Simulation summary

- neutral complex [Ti(C5HF6O2)(OH)3(H2O)] in water, distorted octahedral, singlet, ligand bound by 2 carbonyl O; ligand, in any protonation state: hexafluoroacetylacetonate: B3LYP-D4/C-PCM with no outer waters shortest bond length from Ti to the ligand's carbonyl O 2.098 Å, longest bond length from Ti to the ligand's carbonyl O 2.138 Å, shortest titanium–hydroxide bond length 1.827 angstrom, greatest titanium–oxygen distance to coordinated OH⁻ 1.832 angstrom, Ti–OH2 bond length 2.264 angstrom